According to r²SCANh, CuAu-type InGaAs2 has a calculated smallest valence-to-conduction band gap at the same k-point of 0.811 eV. Measurements on Ga0.5In0.5As (alloy, F-43m) find a band gap of 0.75 eV.